DFT (PBEsol) run on Ge2 S2 Se1 Te1 in P3m1, No. 156 (remark: doubtful: it includes the strain energy of another functional's geometry) finished: formation energy from the elements = -0.1 eV per atom
HSE06 hybrid DFT run on GaAlBP3 in P3m1, at 8 GPa finished: theoretical energy band gap = 1.4 eV
DFT (PBEsol) run on Ge3 Pb1 Ti8 in Imm2, No. 44 (remark: without LO-TO splitting) finished: top zone-centre optical mode = 313 1/cm
HSE06 hybrid DFT run on O2 Sr1 in Immm, No. 71, uniaxial strain ∥ [100]: -2% finished: theoretical direct gap Eg,dir = 4.312 eV, strain energy per atom = 1.620 meV per atom, longitudinal stress in uniaxial tension (+) or compression (−) = -1.669 GPa
r2SCAN meta-GGA run on Nb4 Rh4 Sb1 Sn3 in P-43m, No. 215, biaxial ε∥ = -1%, (111) plane finished: a = 6.148 Å, mass density = 9.014 g/cc, mean nearest-neighbour distance = 2.648 Å, minimum first-shell distance around Sn = 2.667 Å, longest Sn bond length in the first coordination shell = 2.681 Å, out-of-plane strain ε⊥ for the (111) orientation = 0.995 %
HSE06 hybrid DFT run on ScLi2Sb in P4/mmm finished: density of states N(E) averaged over approximately EF ± 0.2 eV = 0.191 states/eV per atom, average vF = 4.598 10⁵ m/s
r2SCAN meta-GGA run on Ir2 Si2 Sr1 in I4/mmm, No. 139 finished: density of states N(E) averaged over approximately EF ± 0.2 eV = 0.242 states/eV per atom, direction-averaged Drude plasma frequency = 4.225 eV, in-plane Drude plasma frequency = 3.756 eV, bare c-axis plasma frequency ωp,c = 5.033 eV, directionally averaged resistivity–mean free path product = 20.30 10⁻¹⁶ Ω m², resistivity–mean free path product in the basal plane = 23.72 10⁻¹⁶ Ω m²
WC run on Bi2 Br1 La1 O4 in P4/mmm, No. 123, uniaxial strain ∥ [100]: -0.8% finished: strain energy per atom = 0.440 meV per atom, longitudinal stress in uniaxial tension (+) or compression (−) = -0.956 GPa
DFT (PBEsol) run on Co1 Cu8 in I4/mmm, No. 139 finished: speed of sound (shear waves, polycrystal) = 2.562 km/s, Debye temperature from elastic constants = 382.8 K
r2SCAN meta-GGA run on In2 La1 O6 Sc1 in R-3, No. 148, ε = +1.6% along [11-20], all other strain components zero (remark: without LO-TO splitting) finished: top zone-centre optical mode = 578 1/cm
r2SCAN+D4 run on Br4 Ca1 I2 Th1 in C2, No. 5 (remark: doubtful) finished: direction-averaged hole mass mh (harmonic mean) = 2.539 mₑ
DFT (PBEsol) run on Cs2SrMg2S4 in C2/m, -0.8% biaxial strain in the (001) plane finished: theoretical energy band gap = 2.8 eV